DFT results

cubic perovskite LaAlO₃, uniaxial strain ∥ [111]: -1.5% / PET-OMAD-S (machine-learned potential) / energy difference ΔE with respect to the unstrained lattice 3.116 meV atom⁻¹ / uniaxial normal stress (compression negative) -6.157 GPa
Al₂NP [#156], (0001)-plane biaxial strain: -2.4% / DFT (PBE) / energy difference ΔE with respect to the unstrained lattice 12.39 meV atom⁻¹ / average in-plane stress (σxx + σyy)/2 (tensile > 0) -5.421 GPa
NaCrN2 [I-42d], -1.6% biaxial strain in the (001) plane / SevenNet-l3i5 (machine-learned potential) / energy difference ΔE with respect to the unstrained lattice 1.566 meV atom⁻¹ / average in-plane stress (σxx + σyy)/2 (tensile > 0) -1.169 GPa
O3-NaCoO₂, uniaxial strain ∥ [11̄00]: +3% / DFT-LDA / energy difference ΔE with respect to the unstrained lattice 7.229 meV atom⁻¹ / uniaxial normal stress (compression negative) 8.806 GPa
Hf2SSe3 [P3m1], -2% biaxial strain in the (0001) plane / MACE-MPA-0+D3(BJ) (machine-learned potential) / energy difference ΔE with respect to the unstrained lattice 8.443 meV atom⁻¹ / average in-plane stress (σxx + σyy)/2 (tensile > 0) -3.017 GPa
Bi₂O₂Se [#139], +4.5% [100]/[001] shear strain / PET-OMAD-S (machine-learned potential) / energy difference ΔE with respect to the unstrained lattice 1.765 meV atom⁻¹ / shear component of the stress tensor 0.809 GPa
Mg₄ZnCdO₆ [#6], (001)-plane biaxial strain: -1% / DFT (PBEsol) / energy difference ΔE with respect to the unstrained lattice 2.122 meV atom⁻¹ / average in-plane stress (σxx + σyy)/2 (tensile > 0) -3.469 GPa
TaMoSeTe₃, sheet, +2% in-plane uniaxial strain perpendicular to the shortest lattice vector / MACE-MPA-0 (machine-learned potential) / energy difference ΔE with respect to the unstrained lattice 2.544 meV atom⁻¹ / uniaxial stress (tension positive) 1.085 N/m
Zn₄Ta₂O₉ [#165], (0001)-plane biaxial strain: -1.5% / PET-MAD-S 1.6 (machine-learned potential) / energy difference ΔE with respect to the unstrained lattice 5.526 meV atom⁻¹ / average in-plane stress (σxx + σyy)/2 (tensile > 0) -5.464 GPa
SrTiO3 [Imma], -1.6% biaxial strain in the (001) plane / MACE-MPA-0 (machine-learned potential) / energy difference ΔE with respect to the unstrained lattice 6.793 meV atom⁻¹ / average in-plane stress (σxx + σyy)/2 (tensile > 0) -5.643 GPa
Mo₅Ge₃ [#140], (001)-plane biaxial strain: -0.8% / PET-MAD-S 1.6 (machine-learned potential) / energy difference ΔE with respect to the unstrained lattice 2.525 meV atom⁻¹ / average in-plane stress (σxx + σyy)/2 (tensile > 0) -3.398 GPa
V₂H [#141], (100)-plane biaxial strain: -1% / PET-MAD-S 1.6 (machine-learned potential) / energy difference ΔE with respect to the unstrained lattice 2.075 meV atom⁻¹ / average in-plane stress (σxx + σyy)/2 (tensile > 0) -3.502 GPa
WMoSe2Te2 [P-6m2], +0.5% biaxial strain in the (0001) plane / rev-vdW-DF2 / energy difference ΔE with respect to the unstrained lattice 0.602 meV atom⁻¹ / average in-plane stress (σxx + σyy)/2 (tensile > 0) 0.912 GPa
Cd3Zn5S8 [P3m1], +1% uniaxial strain along [1-100] / DFT (r2SCAN) / energy difference ΔE with respect to the unstrained lattice 0.375 meV atom⁻¹ / uniaxial normal stress (compression negative) 0.691 GPa
MgHfSi₂O₇ [#5], (010)-plane biaxial strain: -1.2% / DFT (PBE) / energy difference ΔE with respect to the unstrained lattice 2.474 meV atom⁻¹ / average in-plane stress (σxx + σyy)/2 (tensile > 0) -2.826 GPa
Ti3Hf2C2N3 [I4/mmm], +1.6% biaxial strain in the (001) plane / PET-OMat-S (machine-learned potential) / energy difference ΔE with respect to the unstrained lattice 9.228 meV atom⁻¹ / average in-plane stress (σxx + σyy)/2 (tensile > 0) 8.167 GPa